With hybrid DFT (HSE06), we obtain for the (100) surface of orthorhombic NaCuF3 (space group Pnma) (slab thickness = 8.3 Å) an E_vac − E_VBM of 8.4 eV.
With DFT (r2SCAN), we obtain for hexagonal Sc3Pd2In3 (space group P-62m) a lattice constant a of 7.448 angstrom and a unit-cell edge length c of 3.379 angstrom.
With TASK, we obtain for P substituting for Se (site 2 of 5) in a sheet of W2Mo3Se10 (1 in 20) a net spin magnetic moment per cell of 1 μ_B.
With optB88-vdW, we obtain for a Ta atom occupying a Zr lattice site (TaZr) in orthorhombic ZrW2O8 (space group Pmn2_1) (1 in every 4 substituted) (remark: doubtful: the moment doesn't fit the electron count, so bands are partly filled on this k-mesh) a net spin magnetic moment per cell of 0.749 μ_B and a largest on-site spin moment of 0.246 μ_B.
With v2-sregTM, we obtain for a Bi atom occupying a Si lattice site (BiSi) (next to 4 Hf, 4 Nb and 1 Zr) in tetragonal HfZrNb2Si2 (space group I4mm) (1 in every 10 substituted) an electronic DOS in a window of about ±0.4 eV centered on the Fermi energy of 0.469 states/eV per atom.
Calculations on the (10-11) surface of ilmenite-type ZnTiO3 (space group R-3) (4.2 Å film) with hybrid DFT (HSE06) yield a mean distance to the closest neighbouring atom of 1.872 angstrom, a film thickness t from the outermost nuclear positions of 2.715 angstrom and a minimum atomic pair distance r_min of 1.834 angstrom.
With DFT-PBEsol, we obtain for orthorhombic Li12Bi3Sb (space group Imm2) an average distance between Sb and its 11 nearest neighbours of 2.899 angstrom.
Calculations on monoclinic Ga8PAs6Sb (space group Cm) with r2SCAN+SOC (remark: doubtful: it includes the strain energy of another functional's geometry) yield a heat of formation of -0.4 eV per atom.
With r2SCAN+rVV10, we obtain for the (100) surface of monoclinic CuNiO2 (space group C2/m) (slab thickness = 12.1 Å) (remark: doubtful) a largest on-site spin moment of 1.553 μ_B.
Calculations on monoclinic In2Ga2SSe3 (space group Pm) with DFT (r2SCAN) (remark: doubtful: it includes the strain energy of another functional's geometry) yield a heat of formation of -0.7 eV per atom.
Calculations on hexagonal BaMg6Ag3Au (space group P-6m2) with DFT (LDA) yield an electronic DOS in a window of about ±0.4 eV centered on the Fermi energy of 0.524 states/eV per atom.
Calculations on cubic ScFeIrRh (space group F-43m) with PET-OMat-S (machine-learned potential) yield a bulk modulus B0 of 173 GPa.
Calculations on a neutral Ti vacancy (site 1 of 2) in Ti2PdSi2 (space group C2/m) (30-atom cell) with AM05 yield an electronic DOS in a window of about ±0.4 eV centered on the Fermi energy of 0.624 states/eV per atom.
Calculations on a neutral Ge vacancy (VGe) (site 4 of 5) in monoclinic Ge5Si11 (space group Cm) (supercell of 32 atoms) with hybrid DFT (HSE06) yield a calculated ε(lowest unoccupied) − ε(highest occupied) of 0.000 eV.
Calculations on a Nb atom occupying a Ga lattice site (NbGa) in tetragonal Ga2Te5 (space group I4/m) (doped with 6.25% niobium) with DFT (r2SCAN) yield a lattice constant a of 8.146 angstrom, a unit-cell edge length c of 6.947 angstrom, a ⟨dNN⟩ (dopant site, 4-fold coordination) of 2.747 angstrom and a relative change in mean atomic volume of 0.302 %.
Calculations on orthorhombic Ti2VSi2Ge (space group Cmmm) with DFT (r2SCAN) yield a lattice constant a of 3.551 angstrom, a b lattice parameter of 4.314 angstrom and a unit-cell edge length c of 11.20 angstrom.